Simulation summary

GGA-PBE predicts that InGaN2 in P3m1 has a ΔE_f of -0.09 eV/atom.
MACE-MPA-0 (machine-learned potential) gives ThFe4Al8 in I4/mmm (+1.5% uniaxial strain along [110]) a V/N of 15.1 Å^3/atom.
r²SCAN gives NbW2Ta in P2/m a density of electronic states g(E) within roughly 0.2 eV on either side of the Fermi level of 0.723 states/eV per atom and an avg. Fermi velocity v_F of 5.564 10⁵ m/s.
optB88-vdW gives PdNiAs in #189 (uniaxial ε_[11-20] = +3.6%, ε_⊥ = 0) a density of electronic states g(E) within roughly 0.2 eV on either side of the Fermi level of 0.698 states/eV per atom, a total energy per atom referenced to zero strain of 9.874 meV per atom and an axial stress under uniaxial loading (tensile positive) of 5.802 GPa.
rVV10 predicts that NbReS4 in #187 has a V/N of 19.2 Å^3/atom.
rVV10 gives an atomically thin sheet of HfSeTe (remark: doubtful: the gap is so narrow that the bands may be crossed or inverted) a calculated E_gap of 0.03 eV.
rev-vdW-DF2 predicts that Sn3C2Ge in #156 has a ΔE_f of 0.73 eV/atom.
PET-MAD-S 1.6 (machine-learned potential) predicts that CdVBiO6 in P-1 has a lowest zone-center optical phonon frequency (negative if imaginary) of 67.16 1/cm.